Simulation summary

Q: What does r²SCAN give for Ac1 Pd1 Sn1 (space group P-6m2, hexagonal)?
A: The density is 9.06 g/cm³, the energy above competing phases is -26 meV/atom, the cohesive energy is 4.55 eV/atom and the states at Fermi level is 0.65 per eV per atom.

Task: estimate the r²SCAN result for aluminium monoxycarbide (space group Pmc2_1, orthorhombic).
Answer: density 3.07 g/cm³ and cohesive energy 5.84 eV/atom
In the lab, Al2CO (wurtzite, P63mc) shows a density of 3.09 g/cm³ (X-ray density).

Task: estimate the r²SCAN result for As2 Li2 Sn1 (space group I-42d, tetragonal).
Answer: density 4.06 g/cm³, energy above competing phases -6 meV/atom and cohesive energy 2.93 eV/atom

Q: What does r2SCAN+rVV10 give for F5 In1 Sn1 (space group P4, tetragonal)?
A: The density is 4.48 g/cm³, the energy above competing phases is 44 meV/atom and the cohesive energy is 4.13 eV/atom.

Task: estimate the r2SCAN+rVV10 result for Be1 I4 Na2 (space group Pnma, orthorhombic).
Answer: density 3.86 g/cm³, energy above competing phases 15 meV/atom and cohesive energy 2.81 eV/atom

Q: What does r2SCAN+rVV10 give for Zn2GeSiAs4 (space group C2)?
A: The density is 5.07 g/cm³ and the cohesive energy is 3.30 eV/atom.

Q: What does r²SCAN give for ordered Na0.5Li0.5NO3 (space group Pc, monoclinic)?
A: The density is 2.35 g/cm³ and the cohesive energy is 3.93 eV/atom.

Q: What does r2SCAN+rVV10 give for Ca3 Ga2 Ge1 (space group Cmcm, orthorhombic)?
A: The density is 3.63 g/cm³, the energy above competing phases is 28 meV/atom, the cohesive energy is 3.44 eV/atom and the states at Fermi level is 0.42 per eV per atom.